Computed values

Crystal & Space group & System & Method & no. of unpaired e⁻ (charge +1) & no. of unpaired e⁻ (charge 0) & no. of unpaired e⁻ (charge -1) \\
\hline
HfS3 & P21/m & N on S's site, site 2e at 0.62 0.25 0.83 & r²SCAN+rVV10 with HSE06 band edges & 0.00 & 1 & 0.00 \\